* MgZn6O7 (Cm): rigid-ion Morse (force field) shear modulus (Hill average) 36.78 GPa, Young's modulus (Hill average) 101.8 GPa, Poisson's ratio (Hill average) 0.385, longitudinal speed of sound in a polycrystal 6.052 km/s, transverse speed of sound in a polycrystal 2.622 km/s, elastic Debye temperature 388.2 K
* AlC (aluminum carbide) (P6_3/mmc): vdW-DF2 lowest optical phonon at the zone centre (negative if imaginary) 121.5 cm⁻¹